Computed values

Task: estimate the r²SCAN+SOC result for a neutral Rh-on-Zn antisite defect in LaRh2Zn3 (P6/mmm, #191) (36-atom simulation cell, with respect to the elemental phases) (remark: doubtful: it includes the strain energy of another functional's geometry).
Answer: ΔE_f 0.31 eV